First-principles data

Q: What does MACE-MPA-0 (machine-learned potential) give for CdPbSe2 (R-3m)?
A: The formation energy per atom is -0.53 eV/atom.